Computed values

[r2SCAN+rVV10 shifted to the HSE06 gap] BaGeTe₃ (C2/m, No. 12): refractive index at long wavelengths = 3.09, electronic permittivity = 9.52, refractive index at 589 nm = 3.38, birefringence at long wavelengths = 0.359, birefringence at 589 nm = 0.295, onset of direct absorption at 1 per μm = 1.31 eV
[r2SCAN+rVV10 shifted to the HSE06 gap] Sb2O3 (C2/m): refractive index at long wavelengths = 2.15, electronic permittivity = 4.64, refractive index at 589 nm = 2.24, birefringence at long wavelengths = 0.162, birefringence at 589 nm = 0.184, Abbe number = 18; vs experiment: Sb2O3 (valentinite): refractive index 2.35 (at 589 nm, anisotropic crystal); Sb2O3 (valentinite, Pccn): size of the birefringence 0.17 (single crystal)
[r2SCAN+rVV10 shifted to the HSE06 gap] Al₂TlKBr₈ (R-3, No. 148): refractive index at long wavelengths = 1.79, electronic permittivity = 3.21, refractive index at 589 nm = 1.83, birefringence at long wavelengths = 0.010, birefringence at 589 nm = 0.010, Abbe number = 32
[r2SCAN shifted to the HSE06 gap] β-V₂Cu₂O₇: refractive index at long wavelengths = 2.09, electronic permittivity = 4.36, refractive index at 589 nm = 2.17, birefringence at long wavelengths = 0.241, birefringence at 589 nm = 0.282, Abbe number = 18; vs experiment: refractive index 2.055 (β, at 589 nm)
[r2SCAN shifted to the HSE06 gap] CuDy₃SiSe₇ (P6₃, No. 173): refractive index at long wavelengths = 2.77, electronic permittivity = 7.66, refractive index at 589 nm = 3.00, birefringence at long wavelengths = 0.070, birefringence at 589 nm = 0.108, onset of direct absorption at 1 per μm = 2.89 eV
[r2SCAN+U+rVV10 shifted to the HSE06 gap] NiTlCsBr₆ (P312, No. 149): refractive index at long wavelengths = 1.93, electronic permittivity = 3.72, refractive index at 589 nm = 2.04, birefringence at long wavelengths = 0.070, birefringence at 589 nm = 0.115, onset of direct absorption at 1 per μm = 2.84 eV
[r2SCAN+rVV10 shifted to the HSE06 gap] Ga₂S₃ (Cm, No. 8): refractive index at long wavelengths = 2.26, electronic permittivity = 5.11, refractive index at 589 nm = 2.36, birefringence at long wavelengths = 0.067, birefringence at 589 nm = 0.067, onset of direct absorption at 1 per μm = 2.91 eV; vs experiment: Ga2S3 (β, monoclinic, Cc): size of the birefringence 0.0239 (single crystal); Ga2S3 (γ, F-43m): electronic permittivity 5.8 (298 K, infrared reflectivity)
[r2SCAN+rVV10 shifted to the HSE06 gap] C7H15NO5 (P21): refractive index at long wavelengths = 1.61, electronic permittivity = 2.58, refractive index at 589 nm = 1.62, birefringence at long wavelengths = 0.012, birefringence at 589 nm = 0.012, Abbe number = 74
[r2SCAN+U shifted to the HSE06 gap] ULiRb₂Cl₆ (Fm-3m, No. 225): refractive index at long wavelengths = 1.71, electronic permittivity = 2.93, refractive index at 589 nm = 1.76, Abbe number = 14, onset of direct absorption at 1 per μm = 2.97 eV, theoretical onset above band gap = 0.04 eV
[r2SCAN shifted to the HSE06 gap with spin–orbit coupling] ZnBiBaF₇ (P2₁/c, No. 14): refractive index at long wavelengths = 1.66, electronic permittivity = 2.75, refractive index at 589 nm = 1.68, birefringence at long wavelengths = 0.027, birefringence at 589 nm = 0.028, Abbe number = 44
[r2SCAN+rVV10 shifted to the HSE06 gap] ZnNaKTe₂ (C2/c, No. 15): refractive index at long wavelengths = 2.26, electronic permittivity = 5.10, refractive index at 589 nm = 2.44, birefringence at long wavelengths = 0.130, birefringence at 589 nm = 0.135, onset of direct absorption at 1 per μm = 2.82 eV
[r2SCAN+U+rVV10 shifted to the HSE06 gap] HgVCl2 (P-3m1): refractive index at long wavelengths = 2.33, electronic permittivity = 5.43, refractive index at 589 nm = 2.68, birefringence at long wavelengths = 0.410, birefringence at 589 nm = 0.808, onset of direct absorption at 1 per μm = 2.55 eV
[r2SCAN+rVV10 shifted to the HSE06 gap] AgC₆F₅ (Cmcm, No. 63): refractive index at long wavelengths = 1.81, electronic permittivity = 3.28, refractive index at 589 nm = 1.87, birefringence at long wavelengths = 0.349, birefringence at 589 nm = 0.390, Abbe number = 19
[r2SCAN shifted to the HSE06 gap] NaSrVO4 (P21/c): refractive index at long wavelengths = 1.85, electronic permittivity = 3.43, refractive index at 589 nm = 1.89, birefringence at long wavelengths = 0.010, birefringence at 589 nm = 0.011, Abbe number = 31
[r2SCAN shifted to the HSE06 gap] Be₂B₂₄C (C222, No. 21): refractive index at long wavelengths = 2.82, electronic permittivity = 7.98, refractive index at 589 nm = 2.95, birefringence at long wavelengths = 0.080, birefringence at 589 nm = 0.094, Abbe number = 19
[r2SCAN shifted to the HSE06 gap] Na2PbMgO4 (P2/m): refractive index at long wavelengths = 1.92, electronic permittivity = 3.70, refractive index at 589 nm = 2.00, birefringence at long wavelengths = 0.154, birefringence at 589 nm = 0.177, Abbe number = 14
[r2SCAN+rVV10 shifted to the HSE06 gap] TcCl2F2 (Immm): refractive index at long wavelengths = 2.13, electronic permittivity = 4.54, refractive index at 589 nm = 2.23, birefringence at long wavelengths = 0.467, birefringence at 589 nm = 0.577, onset of direct absorption at 1 per μm = 2.76 eV
[r2SCAN+rVV10 shifted to the HSE06 gap] La2NiSiI2 (P3m1): refractive index at long wavelengths = 3.51, electronic permittivity = 12.3, refractive index at 589 nm = 3.42, birefringence at long wavelengths = 0.642, birefringence at 589 nm = 0.225, onset of direct absorption at 1 per μm = 0.84 eV
[r2SCAN shifted to the HSE06 gap] PdLiNa₂F₆ (P2₁/c, No. 14): refractive index at long wavelengths = 1.58, electronic permittivity = 2.51, refractive index at 589 nm = 1.62, birefringence at long wavelengths = 0.043, birefringence at 589 nm = 0.046, Abbe number = 19
[r2SCAN shifted to the HSE06 gap] LiRhZrO4 (Imma): refractive index at long wavelengths = 2.15, electronic permittivity = 4.64, refractive index at 589 nm = 2.22, birefringence at long wavelengths = 0.071, birefringence at 589 nm = 0.097, Abbe number = 23
[r2SCAN+rVV10 shifted to the HSE06 gap] TlPtH2Cl8 (C2/m): refractive index at long wavelengths = 2.26, electronic permittivity = 5.13, refractive index at 589 nm = 2.31, birefringence at long wavelengths = 0.235, birefringence at 589 nm = 0.491, onset of direct absorption at 1 per μm = 0.98 eV
[r2SCAN shifted to the HSE06 gap] ordered Ge₀.₅Si₀.₅ (Pmma, No. 51): refractive index at long wavelengths = 3.53, electronic permittivity = 12.5, refractive index at 589 nm = 4.17, birefringence at long wavelengths = 0.005, birefringence at 589 nm = 0.155, onset of direct absorption at 1 per μm = 2.06 eV
[r2SCAN shifted to the HSE06 gap] Zn3(OH)2F4 (Pnnm): refractive index at long wavelengths = 1.57, electronic permittivity = 2.46, refractive index at 589 nm = 1.58, birefringence at long wavelengths = 0.021, birefringence at 589 nm = 0.024, Abbe number = 73
[r2SCAN shifted to the HSE06 gap] TiBi₂O₅ (C2/c, No. 15): refractive index at long wavelengths = 2.21, electronic permittivity = 4.87, refractive index at 589 nm = 2.29, birefringence at long wavelengths = 0.022, birefringence at 589 nm = 0.027, Abbe number = 21
[r2SCAN shifted to the HSE06 gap] chalcopyrite AlCuS₂ (I-42d, No. 122): refractive index at long wavelengths = 2.37, electronic permittivity = 5.60, refractive index at 589 nm = 2.47, birefringence at long wavelengths = 0.018, birefringence at 589 nm = 0.019, Abbe number = 17; vs experiment: refractive index 2.4 (chalcopyrite)
[r2SCAN shifted to the HSE06 gap] Zn₂MgO₃ (Cc, No. 9): refractive index at long wavelengths = 1.83, electronic permittivity = 3.34, refractive index at 589 nm = 1.88, birefringence at long wavelengths = 0.004, birefringence at 589 nm = 0.005, Abbe number = 20
[r2SCAN shifted to the HSE06 gap] BaCu₂P₂O₈ (P-1, No. 2): refractive index at long wavelengths = 1.77, electronic permittivity = 3.12, refractive index at 589 nm = 1.80, birefringence at long wavelengths = 0.118, birefringence at 589 nm = 0.141, Abbe number = 31
[r2SCAN+U shifted to the HSE06 gap] W₂Cr₃Mn₃O₁₆ (P1, No. 1): refractive index at long wavelengths = 2.39, electronic permittivity = 5.71, refractive index at 589 nm = 2.68, birefringence at long wavelengths = 0.133, birefringence at 589 nm = 0.262, onset of direct absorption at 1 per μm = 2.00 eV
[r2SCAN shifted to the HSE06 gap] ordered Cs₀.₅Na₀.₅BH₄ (R-3m, No. 166): refractive index at long wavelengths = 1.57, electronic permittivity = 2.45, refractive index at 589 nm = 1.58, birefringence at long wavelengths = 0.001, birefringence at 589 nm = 0.001, Abbe number = 48
[r2SCAN+rVV10 shifted to the HSE06 gap] C12H16N2O3 (P-1): refractive index at long wavelengths = 1.67, electronic permittivity = 2.80, refractive index at 589 nm = 1.70, birefringence at long wavelengths = 0.156, birefringence at 589 nm = 0.176, Abbe number = 35
[r2SCAN shifted to the HSE06 gap] VTbO₄ (I4₁/amd, No. 141): refractive index at long wavelengths = 2.03, electronic permittivity = 4.12, refractive index at 589 nm = 2.08, birefringence at long wavelengths = 0.169, birefringence at 589 nm = 0.184, Abbe number = 29
[r2SCAN shifted to the HSE06 gap] MgKP (P4/nmm, No. 129): refractive index at long wavelengths = 2.40, electronic permittivity = 5.78, refractive index at 589 nm = 2.64, birefringence at long wavelengths = 0.034, birefringence at 589 nm = 0.054, onset of direct absorption at 1 per μm = 2.58 eV